Simulation summary

formula, symmetry, case, functional, result
CuPd5In2SnSb, Pm, -, MACE-MPA-0 (machine-learned potential), formation energy from the elements -0.36 eV atom⁻¹
IrGe₂, Fm3̄m, "(110)-oriented surface, 8.4 Å thick film", PET-OMAD-S (machine-learned potential), surface formation energy 1.11 J m⁻²
MgNiSi, Pnma, "(010) surface, 5.9 Å film", DFT (r2SCAN), surface formation energy 1.51 J m⁻²
CaGeO₃ perovskite, Pnma, "tin substitutional on germanium (Sn(Ge)), on 1 of 8 sublattice sites", DFT (r2SCAN), unit-cell edge length a 5.340 Å; length of lattice vector b 7.510 Å; c lattice constant 5.299 Å; mean dopant–neighbour distance over the 6 closest atoms 2.021 Å; atomic volume change ΔΩ/Ω0 2.611 %